1. dimolybdenum nitride (Mo2N) (I4_1/amd, #141), self-supporting film (orientation (101), thickness 1.12 nm), 18 atomic planes, both surfaces ending in Mo 0.94 Å above the adjacent Mo/N plane as cut, [010] transport direction, at 300 K: PBEsol + non-self-consistent spin-orbit coupling on rescaled r²SCAN geometries (remark: not checked against measurements) conductance per unit width in the ballistic limit (Fermi energy shifted by -0.2 eV) 6.18 G₀/nm, conductance per unit width in the ballistic limit (Fermi energy shifted by -0.1 eV) 5.87 G₀/nm, conductance per unit width in the ballistic limit (Fermi energy shifted by +0.1 eV) 5.94 G₀/nm, conductance per unit width in the ballistic limit (Fermi energy shifted by +0.2 eV) 5.84 G₀/nm
2. amorphous Ga-Zn-O with Ga:Zn = 5:1, Ga atom (bonded to 6 O; 3.66 Å from the defect) at an O vacancy with one H 2.8 Å away (charge -1; as H on metal; the missing O was bonded to 3 Ga; the metals nearest to the vacant site are Ga at 1.5 Å, Ga at 1.6 Å, Ga at 2.3 Å, Ga at 2.9 Å and Ga at 3.1 Å): r²SCAN (remark: such values missed their lab check; a learned potential made the glass; metals trap two of the electrons) ⁷¹Ga quadrupole coupling C_Q (eQV_zz/h) -21.1 MHz, ηQ 0.73
3. β-Si3N4(0001) with 6.0 NH2 and 6.0 NH per nm², band of the wag of NH2 bonded to two Si (mixed with the twist of NH2 bonded to two Si; one mode per cell) at the reacting site after the step N-H* + MoCl5 → N-MoCl4* + HCl, 1.5 nm² cell: rev-vdW-DF2 (remark: not checked against measurements; other bonds also changed, which the equation doesn't show; the product may have lower forms) IR intensity per cell with the field normal to the surface 16 km/mol
4. zinc blende gallium arsenide (F-43m, #216), Si(As)-Si(As) complex, charge -1, spin 1/2, about C2v symmetry, nucleus: Ga with 2 Si at 2.43 to 2.44 Å and 2 As at 2.46 Å, 2.43 Å from the atom with the most spin: HSE (remark: probably depends on the cell's size; the isotropic part lacks core polarization) smallest-magnitude principal value of the ⁶⁹Ga hyperfine tensor -49.4 MHz, middle principal value of A(⁶⁹Ga) by magnitude -160 MHz, principal value of A(⁶⁹Ga) with the greatest magnitude -161 MHz
5. subsurface F interstitial at the Al-terminated RuAl(100) surface, most favorable subsurface site in the 2.15–4.3 Å depth range for the most weakly adsorbed atom at a coverage of 9.8 F atoms per nm² (7 per supercell), the rest left on the surface: rev-vdW-DF2 perpendicular height of fluorine measured from the outermost atoms of the clean surface -2.16 Å, d_min(F–Al) 1.87 Å, d_min(F–Ru) 2.09 Å, nearest-neighbor F–F distance between this atom and the rest of the layer 3.71 Å, F Bader charge -0.94 e
6. threefold-coordinated Ge atom with one dangling bond and three O neighbours, near the interface between GeO2 and Ge(001), 3.7 Å into the amorphous GeO2 from interface 2, total charge 0, reaction: Ge-H + NH3 → Ge-NH2 + H2: RPBE (remark: one path at one site in one model; the bonds that change differ from those named; more than one step, with one saddle converged; not checked against measurements) ΔETS relative to a lone neutral passivated DB and NH3 gas 2.23 eV
7. hydroxylated monoclinic HfO2(-111) surface (2.3 terminal OH/nm², 2.3 bridging OH/nm²), Ga atom (in C2H6GaO; bonded to O and C, and to 2 O of the surface) of the adsorbed product of the step O-GaEt2* + H2O → O-GaEt(OH)* + C2H6 (earlier: GaEt3 binds at O-H and loses Et as C2H6), areal coverage of 0.76 per square nanometer: r²SCAN on r²SCAN+rVV10 geometries (remark: the product may have lower forms) net Bader charge of the gallium atom in the ground state 1.66 e, Bader charge of Ga with the core hole (hole charge included) 2.01 e, extra electrons in the adsorbate's Bader volumes with the core hole relative to the ground state (overestimate of charge transfer) 0.31
8. silicon-I, Cr(i)-C(Si) complex, net spin moment: 5 μB for charge +1, 4 μB for charge 0, metastable defect configuration for charge 0: HSE (remark: the pair isn't bound at some charges; a lower electronic state isn't ruled out; such energies were too low in their lab check) Franck-Condon photoionization energy for electron release from charge 0 0.20 eV, vertical emission energy for radiative capture of a hole by the defect in charge state 0 0.94 eV, vertical hole photoionization energy of the defect in charge state +1 1.10 eV